Relaxed structures from a DFT study of interstitial H near the interface of SiO2 on the polar faces of GaN

They can include metastable forms and reference structures, such as a clean host or a free molecule. Learned potentials proposed many of the starting structures, and made any amorphous part.

A periodic cell (Ga79H7N75O73Si33, charge -1), relaxed in r2SCAN:
267
Lattice="11.4786 0 0 -0.4415 11.4701 0 0.483 -0.349 25.1699" pbc="T T T"
N 2.299 8.87 0.434
N 8.456 7.226 0.515
N 4.588 11.141 0.605
N 9.376 4.206 0.705
N 6.244 4.905 0.744
N 3.215 5.758 0.726
N 0.111 6.505 0.721
N 5.408 8.036 0.693
N 1.891 0.491 0.839
N 1.006 3.494 0.85
N 10.709 9.591 0.825
N 7.718 10.378 0.844
N 10.312 1.211 0.905
N 7.194 1.95 0.896
N 4.108 2.747 0.963
Ga 4.068 9.373 1.22
Ga 8.009 5.456 1.272
Ga 1.873 7.088 1.27
Ga 10.251 7.762 1.26
Ga 7.196 8.572 1.331
Ga 1.03 10.118 1.316
Ga 6.755 0.138 1.387
Ga 3.716 0.91 1.358
Ga 8.975 2.454 1.44
Ga 2.76 4.02 1.443
Ga 11.118 4.764 1.367
Ga 4.994 6.226 1.376
Ga 0.562 1.728 1.499
Ga 5.877 3.212 1.526
Ga 9.452 10.914 1.496
N 10.251 7.805 3.248
N 4.089 9.347 3.22
N 6.751 0.148 3.345
N 3.677 0.919 3.334
N 11.146 4.751 3.322
N 8.059 5.524 3.259
N 4.985 6.284 3.315
N 1.896 7.076 3.252
N 7.19 8.565 3.281
N 1.022 10.101 3.278
N 0.584 1.706 3.418
N 8.953 2.465 3.39
N 5.867 3.218 3.438
N 2.765 4.005 3.373
N 9.418 10.874 3.418
Ga 0.119 6.551 3.912
Ga 8.507 7.29 3.944
Ga 5.413 8.079 3.926
Ga 2.347 8.847 3.936
Ga 1.911 0.405 3.974
Ga 10.29 1.198 4.032
Ga 7.192 1.928 4.015
Ga 4.083 2.707 4.01
Ga 0.998 3.502 4.005
Ga 9.376 4.268 3.97
Ga 6.316 5.025 3.985
Ga 3.214 5.8 3.954
Ga 10.744 9.571 3.954
Ga 7.637 10.344 3.977
Ga 4.543 11.108 3.966
N 1.897 0.41 5.925
N 7.181 1.944 5.947
N 1 3.491 5.932
N 9.377 4.274 5.917
N 6.309 5.032 5.928
N 3.232 5.793 5.898
N 0.131 6.55 5.881
N 8.511 7.307 5.904
N 5.429 8.081 5.894
N 2.353 8.861 5.896
N 10.754 9.589 5.903
N 7.642 10.354 5.927
N 4.549 11.119 5.926
N 10.293 1.194 5.974
N 4.08 2.721 5.956
Ga 11.153 4.76 6.547
Ga 1.91 7.07 6.514
Ga 10.278 7.823 6.547
Ga 6.761 0.157 6.577
Ga 3.654 0.92 6.569
Ga 0.601 1.703 6.585
Ga 8.947 2.482 6.551
Ga 5.863 3.245 6.56
Ga 2.752 4.024 6.568
Ga 8.061 5.537 6.6
Ga 4.99 6.303 6.577
Ga 7.192 8.579 6.577
Ga 4.116 9.341 6.582
Ga 1.019 10.112 6.595
Ga 9.422 10.85 6.56
N 1.937 7.079 8.437
N 6.774 0.167 8.525
N 3.649 0.927 8.515
N 0.621 1.703 8.536
N 8.935 2.485 8.474
N 5.854 3.257 8.499
N 2.724 4.04 8.504
N 11.152 4.744 8.486
N 5.001 6.307 8.534
N 10.277 7.834 8.493
N 7.207 8.594 8.534
N 4.136 9.345 8.549
N 9.448 10.845 8.503
N 8.045 5.538 8.557
N 1.024 10.125 8.57
Ga 10.284 1.206 9.045
Ga 0.168 6.552 9.017
Ga 7.176 1.976 9.137
Ga 4.059 2.756 9.07
Ga 4.557 11.161 9.141
Ga 0.984 3.49 9.225
Ga 9.385 4.252 9.153
Ga 6.274 5.013 9.24
Ga 3.224 5.804 9.181
Ga 8.524 7.32 9.198
Ga 5.474 8.061 9.219
Ga 2.346 8.827 9.161
Ga 10.753 9.578 9.239
Ga 7.689 10.377 9.185
Ga 1.914 0.432 9.265
N 10.258 1.231 10.912
N 4.002 2.788 10.946
N 0.236 6.56 10.875
N 7.139 1.99 11.072
N 9.369 4.247 11.09
N 3.241 5.803 11.095
N 2.392 8.834 11.107
N 7.762 10.413 11.123
N 4.555 11.183 11.112
N 0.915 3.471 11.247
N 6.226 4.986 11.239
N 8.523 7.316 11.15
N 5.507 8.089 11.235
N 1.941 0.445 11.315
N 10.796 9.532 11.274
Ga 4.15 9.378 11.505
Ga 6.823 0.202 11.725
Ga 8.934 2.453 11.688
Ga 5.737 3.147 11.722
Ga 11.117 4.889 11.653
Ga 10.355 7.631 11.7
Ga 9.55 10.971 11.737
Ga 3.769 1.079 11.759
Ga 0.438 1.612 11.802
Ga 2.743 4.034 11.801
Ga 8.022 5.504 11.761
Ga 1.907 7.029 11.794
Ga 7.304 8.659 11.896
Ga 1.106 10.068 11.94
Ga 4.93 6.298 11.955
O 10.605 6.141 13.053
O 10.979 0.428 13.221
O 4.933 2.01 13.176
H 2.868 3.977 13.313
H 1.696 6.927 13.299
O 8.845 1.937 13.408
O 6.213 11.263 13.444
O 8.129 5.5 13.546
O 7.534 8.976 13.677
O 1.457 9.754 13.68
O 4.818 6.415 13.769
Si 9.579 5.613 14.237
Si 9.84 1.052 14.334
Si 7.148 10.379 14.414
Si 5.031 2.383 14.788
O 6.141 3.587 14.821
O 10.048 4.184 14.757
O 8.537 11.181 14.781
O 3.128 8.039 14.929
O 3.581 10.59 14.93
Si 2.386 9.473 14.955
Si 3.935 6.646 15.107
O 3.61 2.886 15.316
O 1.076 3.293 15.298
O 2.863 5.432 15.279
O 9.654 6.798 15.342
O 10.559 1.855 15.488
O 5.485 1.144 15.712
O 6.149 10.2 15.7
Si 2.463 3.935 15.791
Si 4.775 11.029 15.947
Si 10.991 3.496 15.985
O 7.409 5.765 16.069
Si 6.795 4.244 16.161
O 1.539 9.578 16.317
O 4.811 6.774 16.506
Si 8.537 6.886 16.489
H 11.417 4.832 16.557
O 7.841 3.186 16.749
O 8.175 8.465 16.691
O 10.482 9.826 16.851
O 5.572 4.389 17.226
O 2.458 4.015 17.4
O 4.236 10.739 17.448
O 10.283 3.167 17.538
Si 0.475 9.558 17.505
Si 9.009 9.605 17.501
O 8.088 10.918 17.717
Si 5.232 5.869 17.807
O 9.085 6.434 17.939
Si 8.787 3.096 18.078
O 0.518 8.126 18.288
O 0.869 10.753 18.548
O 6.537 6.338 18.701
Si 2.653 4.769 18.792
O 3.966 5.732 18.795
O 8.449 1.756 18.923
Si 7.96 0.238 19.032
O 9.391 9.154 19.021
Si 4.392 11.196 18.992
O 8.289 4.285 19.108
Si 8.077 5.885 19.086
O 6.372 0.137 19.187
O 3.95 1.065 19.246
O 1.391 5.715 19.162
Si 0.946 7.212 19.559
O 2.864 3.57 19.846
O 3.95 9.954 19.966
Si 1.157 -0.198 20.079
Si 3.111 2.038 20.242
O 1.643 1.324 20.335
O 2.222 7.93 20.256
Si 9.412 10.053 20.373
O 8.104 10.988 20.375
O 8.528 6.555 20.492
O 10.654 11.076 20.513
O 11.18 7.056 20.616
Si 2.813 9.281 20.918
O 1.613 10.354 21.056
Si 9.731 7.302 21.28
O 9.469 8.891 21.482
O 3.982 2.189 21.603
O 5.32 0.028 22.333
O 3.23 8.878 22.448
Si 4.83 1.489 22.769
O 9.653 6.73 22.829
O 5.721 8.971 23.416
O 6.058 2.241 23.531
O 4.901 4.456 23.527
O 11.067 4.589 23.55
O 1.09 7.676 23.529
O 9.77 2.234 23.626
O 8.359 4.417 23.638
O 2.318 5.07 23.568
O 1.113 1.199 23.727
O 6.972 6.57 23.662
O 7.783 -0.239 23.802
O 4.286 6.91 23.807
O 8.318 8.643 23.834
Si 2.285 8.71 23.77
Ga 5.594 10.714 23.777
O 9.909 10.659 23.821
O 3.688 1.093 23.926
Ga 0.747 5.919 23.926
Si 8.529 7.056 23.942
O 1.682 10.226 23.859
Si 9.788 3.775 24.05
Ga 6.599 4.003 23.958
Ga 10.852 0.9 24.099
Si 3.77 5.391 24.1
Si 5.737 7.57 24.093
Si 2.321 0.307 24.247
Si 8.442 10.178 24.241
H 7.652 1.568 25.039
H 1.499 3.097 24.996
H 11.134 9.356 24.978
H 4.657 2.418 25.117

A periodic cell (Ga79H7N75O73Si33, net moment 1 μB), relaxed in r2SCAN:
267
Lattice="11.4786 0 0 -0.4415 11.4701 0 0.483 -0.349 25.1699" pbc="T T T"
N 2.297 8.841 0.441
N 8.454 7.194 0.513
N 4.594 11.107 0.611
N 9.381 4.172 0.706
N 3.222 5.724 0.722
N 0.115 6.469 0.726
N 5.407 8.005 0.691
N 6.248 4.871 0.75
N 10.707 9.555 0.835
N 1.886 0.451 0.86
N 10.314 1.178 0.915
N 7.199 1.914 0.903
N 1.01 3.457 0.858
N 7.72 10.348 0.851
N 4.113 2.712 0.973
Ga 4.07 9.341 1.224
Ga 8.014 5.422 1.274
Ga 1.879 7.053 1.27
Ga 10.251 7.726 1.26
Ga 7.196 8.541 1.333
Ga 1.026 10.079 1.332
Ga 6.757 0.105 1.399
Ga 3.718 0.873 1.36
Ga 8.978 2.421 1.448
Ga 2.765 3.985 1.443
Ga 11.122 4.727 1.373
Ga 4.999 6.194 1.376
Ga 0.563 1.693 1.514
Ga 5.884 3.175 1.533
Ga 9.453 10.879 1.506
N 10.254 7.765 3.249
N 4.096 9.305 3.226
N 3.684 0.875 3.34
N 11.151 4.708 3.331
N 8.067 5.48 3.264
N 4.995 6.242 3.317
N 1.903 7.035 3.251
N 7.195 8.524 3.287
N 1.024 10.057 3.293
N 6.76 0.108 3.358
N 0.588 1.661 3.432
N 8.959 2.421 3.398
N 5.88 3.173 3.446
N 2.774 3.961 3.375
N 9.421 10.832 3.428
Ga 3.222 5.758 3.946
Ga 0.125 6.512 3.905
Ga 8.512 7.245 3.944
Ga 5.419 8.036 3.929
Ga 2.354 8.803 3.938
Ga 1.919 0.363 3.98
Ga 10.294 1.154 4.042
Ga 7.203 1.885 4.03
Ga 4.096 2.662 4.008
Ga 1.007 3.458 4.006
Ga 9.379 4.22 3.978
Ga 6.323 4.98 3.986
Ga 10.745 9.527 3.96
Ga 7.642 10.301 3.988
Ga 4.552 11.065 3.97
N 1.91 0.363 5.935
N 1.013 3.44 5.937
N 9.381 4.213 5.93
N 6.32 4.976 5.933
N 3.242 5.747 5.889
N 0.138 6.511 5.874
N 8.518 7.253 5.907
N 5.437 8.031 5.902
N 2.362 8.811 5.9
N 10.755 9.541 5.915
N 7.65 10.302 5.946
N 4.564 11.069 5.933
N 10.301 1.139 5.986
N 7.2 1.892 5.969
N 4.104 2.668 5.956
Ga 2.777 3.973 6.543
Ga 11.162 4.72 6.522
Ga 1.919 7.019 6.506
Ga 10.282 7.773 6.547
Ga 6.77 0.107 6.59
Ga 3.672 0.871 6.567
Ga 0.604 1.649 6.588
Ga 8.966 2.418 6.581
Ga 5.883 3.191 6.574
Ga 8.067 5.485 6.599
Ga 4.999 6.246 6.567
Ga 7.202 8.522 6.579
Ga 4.125 9.293 6.581
Ga 1.025 10.06 6.586
Ga 9.427 10.803 6.577
N 1.947 7.021 8.434
N 3.68 0.872 8.518
N 0.625 1.644 8.544
N 8.97 2.403 8.522
N 5.887 3.191 8.526
N 2.768 3.987 8.473
N 11.162 4.711 8.453
N 5.014 6.234 8.526
N 10.277 7.779 8.503
N 7.214 8.52 8.545
N 9.443 10.787 8.533
N 6.787 0.111 8.552
N 8.054 5.477 8.563
N 4.143 9.295 8.559
N 1.025 10.064 8.562
Ga 0.176 6.504 9.01
Ga 10.315 1.122 9.121
Ga 4.083 2.701 9.071
Ga 1.016 3.467 9.136
Ga 9.409 4.198 9.127
Ga 2.347 8.771 9.145
Ga 1.941 0.37 9.232
Ga 7.202 1.911 9.177
Ga 3.24 5.747 9.167
Ga 8.533 7.249 9.208
Ga 5.468 7.986 9.192
Ga 10.756 9.522 9.231
Ga 7.679 10.301 9.188
Ga 4.576 11.106 9.16
Ga 6.288 4.954 9.254
N 0.238 6.521 10.879
N 10.328 1.097 11.036
N 4.033 2.731 10.955
N 7.185 1.911 11.143
N 0.977 3.496 11.087
N 9.405 4.188 11.054
N 3.257 5.758 11.085
N 2.382 8.779 11.098
N 7.717 10.299 11.139
N 1.987 0.378 11.246
N 8.53 7.228 11.197
N 5.474 7.994 11.193
N 4.586 11.114 11.171
N 6.244 4.924 11.275
N 10.784 9.473 11.278
Ga 4.141 9.298 11.471
Ga 11.149 4.826 11.603
Ga 0.602 1.695 11.685
Ga 8.995 2.405 11.679
Ga 5.757 3.084 11.747
Ga 10.369 7.574 11.694
Ga 9.477 10.827 11.745
Ga 6.836 0.118 11.787
Ga 3.774 1.021 11.756
Ga 2.755 3.998 11.768
Ga 8.055 5.399 11.787
Ga 1.917 6.975 11.787
Ga 7.238 8.538 11.853
Ga 1.105 10.028 11.891
Ga 4.923 6.233 11.973
O 10.666 5.98 13.095
O 4.89 1.991 13.224
H 2.745 3.939 13.292
H 1.713 6.878 13.293
O 0.382 1.678 13.477
O 9.186 2.202 13.463
O 6.893 -0.116 13.569
O 8.224 5.207 13.572
O 7.086 8.729 13.67
O 1.304 9.68 13.655
O 9.683 11.211 13.716
O 4.739 6.358 13.798
Si 10.415 1.402 14.103
Si 9.617 5.557 14.282
H 8.995 10.762 14.3
Si 6.879 10.107 14.498
Si 4.911 2.395 14.825
O 6.027 3.588 14.909
O 3.116 8.093 14.911
Si 2.253 9.465 14.925
O 3.341 10.69 14.928
Si 3.87 6.669 15.127
O 10.141 4.339 15.182
O 9.537 6.88 15.231
O 3.46 2.912 15.316
O 2.754 5.484 15.343
O 10.489 1.735 15.681
O 5.787 10.065 15.704
O 5.342 1.146 15.753
O 0.948 3.529 15.905
Si 2.481 4.02 15.983
O 7.308 5.827 16.001
Si 4.525 11.054 15.982
Si 10.861 3.263 16.146
Si 6.736 4.298 16.186
O 1.42 9.521 16.295
Si 8.452 6.921 16.421
O 4.711 6.778 16.554
O 8.082 8.491 16.675
O 7.873 3.307 16.754
O 10.395 9.847 16.846
O 5.59 4.45 17.326
Si 0.393 9.573 17.51
Si 8.923 9.623 17.497
O 4.018 10.808 17.492
O 2.756 4.096 17.552
O 10.289 3.383 17.669
O 8.018 10.959 17.654
O 9.059 6.423 17.841
Si 5.219 5.941 17.872
Si 8.728 3.205 18.136
O 0.43 8.153 18.308
O 0.813 10.781 18.528
O 6.557 6.472 18.671
O 8.451 1.801 18.868
Si 4.755 -0.178 19.012
Si 7.905 0.288 18.979
Si 2.739 4.862 18.954
O 4.05 5.824 18.983
O 9.289 9.18 19.013
O 6.314 0.218 19.081
Si 8.074 5.982 19.064
O 8.233 4.368 19.161
O 1.423 5.788 19.152
O 3.923 1.187 19.285
Si 0.936 7.274 19.576
O 2.816 3.66 20.016
O 3.918 10.063 20.012
Si 1.105 -0.157 20.064
O 2.217 8.016 20.222
O 1.588 1.37 20.31
Si 3.056 2.097 20.319
O 8.037 11.036 20.322
O 8.553 6.651 20.444
Si 9.348 10.097 20.359
O 10.59 11.126 20.461
O 11.192 7.099 20.645
Si 2.783 9.352 20.938
O 1.555 10.403 21.056
Si 9.736 7.359 21.294
O 9.457 8.949 21.477
O 3.91 2.167 21.688
O 5.344 0.025 22.328
O 3.204 8.912 22.45
Si 4.817 1.458 22.806
O 9.635 6.738 22.812
O 5.709 8.948 23.408
O 4.921 4.464 23.504
O 11.053 4.58 23.54
O 1.105 7.63 23.52
O 6.034 2.224 23.567
O 9.781 2.21 23.621
O 8.36 4.394 23.637
O 2.324 5.024 23.566
O 1.122 1.174 23.739
O 6.963 6.549 23.657
O 7.787 -0.263 23.803
O 4.264 6.9 23.805
O 8.308 8.622 23.836
Si 2.276 8.683 23.784
O 9.912 10.635 23.83
Ga 5.598 10.691 23.779
Ga 0.759 5.879 23.935
Si 8.517 7.035 23.944
O 1.633 10.183 23.883
O 3.701 1.005 23.964
Ga 6.6 3.986 23.97
Ga 10.857 0.876 24.112
Si 9.79 3.75 24.05
Si 3.774 5.368 24.094
Si 5.726 7.548 24.09
Si 2.309 0.26 24.271
Si 8.444 10.155 24.251
H 7.657 1.531 25.047
H 1.501 3.052 25.005
H 11.137 9.328 24.988
H 4.679 2.384 25.128

A periodic cell (Ga79H7N75O73Si33, charge +1), relaxed in r2SCAN:
267
Lattice="11.4786 0 0 -0.4415 11.4701 0 0.483 -0.349 25.1699" pbc="T T T"
N 8.451 7.192 0.513
N 2.294 8.837 0.45
N 4.591 11.106 0.618
N 9.379 4.17 0.713
N 3.22 5.72 0.729
N 0.114 6.466 0.735
N 5.402 8.003 0.698
N 6.245 4.869 0.76
N 10.704 9.551 0.842
N 1.883 0.447 0.869
N 10.311 1.175 0.923
N 7.197 1.912 0.912
N 1.008 3.453 0.866
N 7.715 10.346 0.857
N 4.111 2.708 0.984
Ga 4.067 9.34 1.229
Ga 8.013 5.421 1.276
Ga 1.878 7.05 1.276
Ga 10.248 7.722 1.262
Ga 7.192 8.538 1.335
Ga 1.023 10.075 1.337
Ga 6.754 0.102 1.404
Ga 3.715 0.869 1.366
Ga 2.763 3.981 1.448
Ga 11.12 4.723 1.378
Ga 4.996 6.192 1.381
Ga 0.56 1.689 1.52
Ga 8.976 2.419 1.452
Ga 5.882 3.172 1.54
Ga 9.449 10.876 1.51
N 4.094 9.3 3.236
N 11.149 4.702 3.339
N 8.065 5.474 3.271
N 4.993 6.237 3.325
N 1.902 7.029 3.26
N 10.252 7.758 3.257
N 7.193 8.518 3.294
N 1.022 10.051 3.302
N 6.758 0.102 3.368
N 3.682 0.869 3.35
N 0.586 1.655 3.441
N 8.957 2.415 3.407
N 2.772 3.956 3.384
N 9.419 10.826 3.436
N 5.879 3.167 3.456
Ga 3.22 5.752 3.949
Ga 0.123 6.505 3.907
Ga 8.511 7.239 3.945
Ga 5.417 8.031 3.931
Ga 2.352 8.797 3.941
Ga 1.917 0.357 3.983
Ga 10.292 1.148 4.044
Ga 7.202 1.879 4.033
Ga 4.094 2.657 4.011
Ga 1.006 3.451 4.01
Ga 9.378 4.215 3.979
Ga 6.322 4.975 3.988
Ga 10.743 9.521 3.961
Ga 7.641 10.295 3.989
Ga 4.55 11.059 3.974
N 1.91 0.354 5.944
N 1.013 3.431 5.945
N 9.381 4.203 5.938
N 6.319 4.968 5.941
N 3.241 5.739 5.897
N 0.138 6.501 5.883
N 8.517 7.244 5.916
N 5.436 8.023 5.914
N 2.362 8.804 5.911
N 10.753 9.533 5.923
N 4.563 11.061 5.947
N 10.3 1.129 5.995
N 7.2 1.883 5.979
N 4.102 2.66 5.965
N 7.649 10.293 5.955
Ga 2.776 3.965 6.544
Ga 11.161 4.709 6.523
Ga 1.918 7.009 6.505
Ga 10.282 7.763 6.544
Ga 6.771 0.098 6.59
Ga 3.67 0.863 6.568
Ga 0.604 1.641 6.587
Ga 8.967 2.41 6.582
Ga 5.881 3.183 6.572
Ga 8.068 5.473 6.6
Ga 4.998 6.237 6.566
Ga 7.202 8.513 6.577
Ga 4.123 9.285 6.583
Ga 1.024 10.052 6.585
Ga 9.426 10.794 6.576
N 1.948 7.011 8.439
N 3.679 0.861 8.528
N 8.972 2.389 8.531
N 5.887 3.181 8.532
N 2.768 3.977 8.48
N 11.16 4.695 8.461
N 5.014 6.224 8.533
N 10.278 7.765 8.508
N 9.443 10.775 8.544
N 6.789 0.1 8.565
N 0.625 1.633 8.551
N 8.057 5.461 8.574
N 7.217 8.509 8.557
N 4.142 9.284 8.58
N 1.023 10.056 8.571
Ga 0.178 6.488 9.002
Ga 10.318 1.111 9.12
Ga 4.082 2.693 9.07
Ga 1.018 3.454 9.136
Ga 9.411 4.181 9.133
Ga 2.339 8.759 9.142
Ga 1.938 0.361 9.231
Ga 7.203 1.906 9.17
Ga 3.239 5.737 9.167
Ga 8.538 7.231 9.199
Ga 5.471 7.973 9.184
Ga 10.756 9.507 9.224
Ga 7.681 10.29 9.183
Ga 4.576 11.1 9.154
Ga 6.288 4.944 9.25
N 0.241 6.502 10.873
N 10.333 1.078 11.043
N 4.034 2.721 10.959
N 7.186 1.905 11.147
N 0.981 3.48 11.094
N 9.408 4.16 11.073
N 3.257 5.75 11.091
N 2.376 8.769 11.111
N 8.536 7.208 11.202
N 5.482 7.985 11.208
N 7.718 10.286 11.162
N 4.593 11.104 11.192
N 1.986 0.367 11.259
N 6.242 4.915 11.28
N 10.784 9.452 11.29
Ga 4.136 9.284 11.436
Ga 11.156 4.809 11.599
Ga 0.602 1.685 11.698
Ga 8.999 2.379 11.689
Ga 5.755 3.078 11.745
Ga 10.378 7.549 11.692
Ga 9.488 10.81 11.735
Ga 6.841 0.122 11.754
Ga 3.769 1.014 11.754
Ga 2.756 3.987 11.77
Ga 8.053 5.376 11.785
Ga 1.912 6.957 11.787
Ga 7.252 8.51 11.81
Ga 1.106 10.018 11.886
Ga 4.92 6.218 11.975
O 10.66 5.98 13.083
O 4.9 1.977 13.231
H 2.754 3.931 13.295
H 1.685 6.888 13.292
O 0.358 1.692 13.494
O 9.117 2.004 13.461
O 6.928 -0.138 13.583
O 8.218 5.198 13.574
O 7.108 8.703 13.702
O 1.2 9.737 13.695
O 4.739 6.398 13.801
O 9.723 11.123 13.789
Si 10.409 1.351 14.131
H 10.414 10.548 14.169
Si 9.619 5.547 14.271
Si 6.536 9.993 14.382
Si 4.902 2.421 14.819
O 6.01 3.62 14.887
O 3.089 8.12 14.858
Si 2.214 9.481 14.92
O 3.32 10.704 14.909
O 10.145 4.299 15.123
Si 3.842 6.692 15.116
O 9.548 6.87 15.22
O 3.455 2.923 15.323
O 2.74 5.498 15.33
O 5.335 1.158 15.747
O 10.49 1.72 15.698
O 5.72 10.059 15.73
O 0.945 3.53 15.901
Si 2.472 4.036 15.987
O 7.274 5.899 15.964
Si 4.443 11.103 16.013
Si 10.859 3.261 16.135
Si 6.715 4.363 16.153
O 1.435 9.539 16.314
Si 8.44 6.969 16.386
O 4.67 6.839 16.546
O 8.109 8.568 16.575
O 7.861 3.379 16.712
O 10.419 9.887 16.813
O 5.564 4.509 17.287
Si 0.398 9.593 17.527
Si 8.942 9.669 17.463
O 3.952 10.835 17.506
O 10.268 3.418 17.644
O 2.74 4.125 17.554
O 8.023 10.999 17.59
O 9.019 6.499 17.821
Si 5.188 5.99 17.859
Si 8.702 3.255 18.101
O 0.414 8.166 18.301
O 0.813 10.799 18.54
O 6.528 6.525 18.645
O 8.406 1.842 18.81
Si 7.896 0.319 18.925
Si 4.739 -0.161 19.033
O 6.306 0.205 19.014
Si 2.724 4.885 18.961
O 4.029 5.858 18.974
Si 8.043 6.033 19.044
O 9.291 9.222 18.975
O 8.209 4.418 19.121
O 1.404 5.805 19.16
O 3.932 1.213 19.309
Si 0.917 7.292 19.581
O 2.82 3.683 20.019
O 3.913 10.073 20.017
Si 1.103 -0.134 20.08
O 2.196 8.043 20.217
O 1.585 1.395 20.312
Si 3.053 2.122 20.34
Si 9.337 10.128 20.338
O 8.034 11.077 20.266
O 8.525 6.688 20.425
O 10.585 11.145 20.461
O 11.164 7.131 20.636
Si 2.774 9.366 20.95
O 1.557 10.429 21.068
Si 9.707 7.383 21.288
O 9.417 8.976 21.451
O 3.9 2.186 21.71
O 5.34 0.037 22.328
O 3.198 8.912 22.453
Si 4.811 1.465 22.82
O 9.613 6.75 22.796
O 5.696 8.951 23.415
O 4.922 4.471 23.506
O 11.042 4.593 23.542
O 1.106 7.625 23.523
O 6.028 2.227 23.583
O 9.781 2.213 23.626
O 8.357 4.401 23.647
O 2.321 5.015 23.574
O 1.119 1.168 23.744
O 6.951 6.549 23.661
O 7.782 -0.263 23.806
O 4.251 6.903 23.814
O 8.299 8.623 23.839
Si 2.277 8.677 23.793
O 9.907 10.634 23.835
Ga 5.592 10.695 23.781
Ga 0.76 5.875 23.943
Si 8.507 7.035 23.944
O 1.632 10.178 23.892
O 3.699 1 23.974
Ga 6.597 3.99 23.978
Ga 10.853 0.875 24.119
Si 9.786 3.753 24.056
Si 3.77 5.366 24.1
Si 5.715 7.549 24.095
Si 2.305 0.255 24.28
Si 8.439 10.155 24.256
H 1.501 3.047 25.013
H 11.134 9.326 24.995
H 7.652 1.529 25.056
H 4.68 2.38 25.139
